amorphous In-Zn oxide (In:Zn = 5:1), H atom (of a hydroxyl; nearest O at 0.996 and 1.64 Å; its O has In at 2.28 Å (which has 6 O), In at 2.29 Å (6 O), In at 2.45 Å (6 O)) at interstitial H (charge -1; as a hydroxyl; nearest metals In at 2.6 Å, In at 2.8 Å, In at 2.8 Å, In at 2.8 Å and In at 2.8 Å) by HSE06 on r²SCAN geometries (remark: such values missed their lab check, which had only other elements; a learned potential made the glass; it may ionize in a larger cell; metals trap two of the electrons, and in HSE06 such forms are almost never as stable as charge +1; includes a lasting rearrangement of the glass) => electric quadrupole coupling constant C_Q of the ²H nucleus 0.202 MHz, electric-field-gradient (EFG) asymmetry η 0.02